Computed values

Formula; System; Method; Remark; Result
non-crystalline Ga-Zn oxide of metal composition Ga:Zn = 5:1; O atom (neighbours Ga at 1.77 Å (which has 4 O), Ga at 1.79 Å (5 O)), melt-quench model no. 1, without defects, 1 eV smearing, energy calibration from the experimental ZnO peak position; r²SCAN with half a core hole; "such values missed their lab check; a learned potential made the glass"; "O K-edge onset energy (σ = 0.25 Mb) 531.88 eV; intensity-weighted mean energy of the O K-edge absorption (528–548 eV) 538.97 eV; E_peak (O K-edge XAS, peak 1 of 2) 534.0 eV; energy of the 2nd of 2 peaks in the O K-edge XANES 537.4 eV"
the reaction Si3H8* → SiH3SiHSiH3* + H* on Si-terminated Mo3Si(110) precovered with 17.0 O per nm²; 1.35 nm² cell; optB88-vdW//rev-vdW-DF2; "the same calculation in rev-vdW-DF2 missed its lab check on clean surfaces' barriers; the layer has a lower arrangement that the search missed; the saddle has no imaginary mode on a rigid slab; the surface itself rearranges; counts from the reactant's rearranged layer; the top may be too high, as its layer is in a higher form than the reactant's; the search may have missed a lower arrangement of the layer; may include a further rebuilding of the surface; it binds differently on the clean surface"; change in transition-state energy from the clean surface, with both energies relative to the gas 2.13 eV
HfO2 on SiO2 (both amorphous); "Hf atom (bonded to 7 O at 2.04 to 2.29 Å; bonded to the added O; 3.1 Å into the amorphous HfO2 from the interface) at interstitial O (charge -2; 1.1 Å into the amorphous HfO2 from the interface) in a stack"; HSE06 ΔSCF; "atoms' shifts narrowly missed their lab check; one small model of the interface; the frozen core made Hf's shifts 21% too large in test molecules"; EB − ⟨EB⟩ for Hf 4f (average taken inside the amorphous HfO2 without the defect) -0.21 eV
the aqueous cleavage of the Ge-F bond of Ge(OH)3-F by HF; 3 further explicit waters, etchant at 1 mol/L, associative path; ωB97M-V/C-PCM//B3LYP-D4; this method missed its lab check; "Δ‡G at 25 °C (greatest increase from the reactants or any preceding local minimum) 25.4 kJ/mol; log10(k_Eyring/s⁻¹) per bond at 25 °C with 1 mol/L etchant 8.3"
non-crystalline Ga-Zn oxide of metal composition Ga:Zn = 1:2; "O atom (neighbours Ga at 1.83 Å (which has 4 O), Zn at 1.93 Å (3 O), Zn at 2.05 Å (4 O); 3.37 Å from the defect) at an O vacancy with one H 2.9 Å away (charge 0; as H on metal; the missing O was bonded to 1 Ga and 3 Zn; the metals nearest to the vacant site are Zn at 1.7 Å, Zn at 1.9 Å, Ga at 3.4 Å, Zn at 3.4 Å and Ga at 3.6 Å)"; HSE06 on r²SCAN geometries; "a learned potential made the glass; this form is never the stable one in HSE06"; "l = 0 component of the spin population in the atom's PAW augmentation sphere 0.004 electrons; p spin population ρp inside the atom's PAW sphere 0.028 electrons"
non-crystalline In-Zn oxide of metal composition In:Zn = 5:1; "O atom (bonded to 2 In and 2 Zn; 3.90 Å from the defect) at an O vacancy (charge 0; the missing O was bonded to 3 In; nearest metals In at 1.8 Å, In at 1.9 Å, In at 2.2 Å, Zn at 3.4 Å and Zn at 3.5 Å)"; r2SCAN meta-GGA; "not checked against measurements; a learned potential made the glass; it may ionize in a larger cell; includes a lasting rearrangement of the glass; with the core hole its sign may differ"; "initial-state O 1s core-level binding energy shift relative to the O average in the defect-free film -0.20 eV; initial-state O 1s core-level binding energy shift relative to the same atom in the defect-free structure -0.16 eV"
gaseous trifluoromethane (CHF3); C atom (bonded to H and 3 F), molecule in isolation; all-electron r²SCAN ΔSCF on r²SCAN+rVV10 geometries; -; EB(C 1s) − EB(C 1s of C bonded to 4 H in gas-phase CH4) 8.12 eV
the gas-phase ligand exchange PtHCl(CO)2 + AlH3 → PtH2(CO)2 + AlH2Cl; -; CCSD(T)//ωB97X-D3(BJ); not checked against measurements; H(products) − H(reactants) at 298 K -119.1 kJ/mol
wurtzite AlN; silicon atom occupying an aluminum lattice site neighboring a vacant aluminum site (Si_Al–Va_Al), charge +1, spin 3/2, about C1 symmetry, nucleus: Al with 4 N at 1.86 to 1.92 Å, 4.6 Å from the atom with the most spin; r²SCAN on HSE06 geometries; "the ground state is unsure; the isotropic part lacks core polarization"; "²⁷Al Fermi contact coupling A_iso -9.80 MHz; axial part b of the aluminum-27 hyperfine interaction (A∥ = A_iso + 2b) 0.26 MHz"
pristine (111) facet of Rh; ordered monolayer of the amine C18H39N (R-NH2 → RNH2*, R = octadecyl), packing density 4.02 molecules/nm², 1 per supercell; r²SCAN+rVV10 on rev-vdW-DF2 geometries; "this kind of calculation missed its lab check; such changes were mostly too negative"; work function change upon coating -2.90 eV
supported Mg_3 cluster on bare TiC(100); prior to any reaction with the substrate; DFT (PBEsol); the same calculation in r2SCAN+rVV10 missed its lab check; flat-lying to heaped or upright conversion energy 0.82 eV
β-Ga2O3; magnesium atom occupying a gallium lattice site neighboring a vacant gallium site (Mg_Ga–Va_Ga), Ga sites: CN = 4 to O, d_avg = 1.84 Å, and CN = 6 to O, d_avg = 2.00 Å, M = 2 μB (q = -2), 1 μB (q = -3), metastable at q = -2; DD-r²SCAN; "the pair isn't bound at some charges; an unsure charge correction; its two charges lie on unlike sites; such values missed their lab check"; "energy released on relaxing charge state -2 from the equilibrium geometry of charge state -3 to its own 1.33 eV; Huang-Rhys parameter for charge state -2, from the relaxed geometry of charge state -3 34; effective phonon energy at charge -2, -2/-3 configuration coordinate 34 meV; energy released on relaxing charge state -3 from the equilibrium geometry of charge state -2 to its own 1.60 eV; Huang-Rhys parameter for charge state -3, from the relaxed geometry of charge state -2 40; effective phonon energy at charge -3, -2/-3 configuration coordinate 36 meV"
4H-SiC; boron atom occupying a carbon lattice site neighboring a magnesium atom occupying a silicon lattice site (B_C–Mg_Si), on the quasi-cubic site of C and the quasi-cubic site of Si, net spin 1 μB at charge -2 and 0 μB at charge -3; HISS; "the pair isn't bound at some charges; such values missed their lab check"; "energy released on relaxing charge state -2 from the equilibrium geometry of charge state -3 to its own 0.41 eV; Huang-Rhys parameter for charge state -2, from the relaxed geometry of charge state -3 5.3; effective phonon energy at charge -2, -2/-3 configuration coordinate 70 meV; energy released on relaxing charge state -3 from the equilibrium geometry of charge state -2 to its own 0.40 eV; Huang-Rhys parameter for charge state -3, from the relaxed geometry of charge state -2 5.1; effective phonon energy at charge -3, -2/-3 configuration coordinate 70 meV"
Si at the Σ11 (113)[1-10] symmetric tilt grain boundary in bcc W; substituting on the most open W site, one solute atom per 1.00 nm²; r2SCAN meta-GGA; this method missed its lab check; ΔE_seg (bulk W substitutional reference, negative = exothermic segregation) 0.05 eV
aqueous-phase deprotonation step [As(C3H3O4)(OH)2] → [As(C3H2O4)(OH)2]⁻ + H⁺; ligand, in any protonation state: malonate; r²SCAN-D4/SMD//B3LYP-D4 with 12 explicit outer waters; "the same calculation in ωB97M-V/SMD missed its lab check; the method's mean absolute error on like measurements is 2.6 log units"; negative base-10 logarithm of the acid dissociation constant at 25 °C 0.4
amorphous InGaZnO_x (In/Ga/Zn molar ratio 3/2/1); "O atom (bonded to 1 Ga and 2 Zn; 2.84 Å from the defect) at interstitial H (charge -1; as H on metal; nearest metals Ga at 1.6 Å, Zn at 1.8 Å, Ga at 2.9 Å, Ga at 3.2 Å and In at 3.4 Å)"; LAK on r²SCAN geometries; "such values missed their lab check; a learned potential made the glass; usually not the lowest form at this charge"; ¹⁷O QCC (C_Q) 4.56 MHz